Simulation summary

crystal & system & functional & remark & ICOHP(H-N), mean for added H bonded to 1 N [eV] & mean H-N bond order (ICOBI) for added H bonded to 1 N \\
\hline
initially bare GaN(10-10), after adsorbing 18.3 H per nm² & 0.99 nm² cell & r²SCAN+rVV10 & a rebuilt layer, which a real surface needn't reach; from a provisional projection & -8.98 & 0.85 \\